DFT results

At the DD-PBE0 level, Rb3TaTe4 (space group I-43m) (+3.6% biaxial strain in the (001) plane, other dimensions held) shows a calculated band gap of 2.6 eV.
At the r2SCAN level, ordered PbS0.625Se0.375 (space group C2/m) (C2/m-type order, 46% pairs of dissimilar atoms) shows an energy relative to the Cm order with 42% unlike pairs of -0.890 meV/atom.
At the PBE0 level, KHSe (space group P21/m) (in the unit cell of RbHSe) shows an elastic Debye temperature of 134.4 K.
According to MACE-MPA-0 (machine-learned potential), LaCdPO (space group R-3m) has a formation energy of -1.9 eV per atom.
At the SevenNet-0 (machine-learned potential) level, K2AgCuTe2 (space group P-6m2) shows a bulk modulus of 26 GPa.
At the PBEsol level, Fe5Co6In (space group Immm) (ε_biax = +1.6% in the (001) plane, all other strains zero) shows a net magnetic moment of 2.0 μB per atom.
According to PBEsol, InTe-II (at 1.5 GPa) has a density of states within about 0.2 eV of the Fermi level of 0.426 states/eV per atom and a mean Fermi velocity of 10.88 10⁵ m/s.
According to HSE06, ordered HgS0.25Se0.25Te0.5 (space group Ama2) (remark: doubtful: it includes the strain energy of another functional's geometry) has an energy relative to the I-42m order of -6.740 meV/atom.
According to PET-OMAD-S+D3(BJ) (machine-learned potential), C18H10S4 (space group P-1) (at 2 GPa) has a volume of 10 Å³ per atom.
At the HSE06 level, Ba2Bi2O5 (space group P21/c) (at 3 GPa) shows a calculated band gap of 2.8 eV.
At the HSE06 level, ZrIrSi (space group Pnma) (remark: doubtful: it includes the strain energy of another functional's geometry) shows a formation energy of -1.3 eV per atom.
At the PBEsol level, Cu2CdIn2Se5 (space group Cm) (under biaxial strain of +0.8% in the (001) plane) shows an energy relative to the unstrained cell of 0.641 meV/atom and a mean in-plane stress, positive in tension of 0.514 GPa.
At the MS1 level, SrIn (space group R-3m) (starting prototype: CuPt) shows a density of states within about 0.2 eV of the Fermi level of 0.920 states/eV per atom, a mean Fermi velocity of 5.058 10⁵ m/s and an energy relative to the R-3m structure of 155.8 meV/atom.
According to optPBE-vdW, Pd8Ni3Pt (space group P1) (+1.6% uniaxial strain parallel to [100]) has a net magnetic moment of 0.4 μB per atom.
At the r2SCAN level, Co4CO (space group Fdd2) (in the unit cell of Co4CN) shows a density of states within about 0.4 eV of the Fermi level of 0.824 states/eV per atom, a spin polarisation near the Fermi level of -45.36 % and a largest spin moment on one atom of 1.750 μB.
At the HSE06 level, TaNi3 (space group P63/mmc) shows a calculated band gap of 0.0 eV.
At the r2SCAN level, Mg3Pd4Cd2 (space group P-3m1) (in the unit cell of Mg3Pd4In2) shows a density of states within about 0.2 eV of the Fermi level of 0.335 states/eV per atom, an elastic constant C11 of 162.7 GPa, an elastic constant C12 of 78.71 GPa, an elastic constant C13 of 56.02 GPa, an elastic constant C33 of 144.8 GPa and an elastic constant C44 of 19.90 GPa.
According to PBEsol+DMFT, WCo5 (space group Cmmm) (-1.2% biaxial strain in the (001) plane) has a largest lasting moment of a d shell in the paramagnet of 0.357 μB, a largest instantaneous moment of a d shell of 1.492 μB and a mass enhancement of the quasiparticles of 1.627.
At the r2SCAN+D3(BJ) level, In2Te (space group Cmcm) (at 4 GPa) shows a density of states within about 0.2 eV of the Fermi level of 0.337 states/eV per atom.
According to rev-vdW-DF2, NbMo2Se4Te2 (space group P-6m2) has a net magnetic moment of 0.1 μB per atom.
According to MS2, PbMgYTaO6 (space group F-43m) has a mean electron effective mass of 0.82 electron masses.
According to MACE-MPA-0 (machine-learned potential), GdGaO3 (space group Pm-3m) (remark: without LO-TO splitting) has a highest zone-center phonon frequency of 683 cm⁻¹.
According to PBEsol, Nb3AlN (space group Cmcm) has a volume of 14 Å³ per atom.
According to PET-OMat-S (machine-learned potential), Ni3AuIn2 (space group P6/mmm) (under biaxial strain of -1.6% in the (0001) plane) has a volume of 17 Å³ per atom.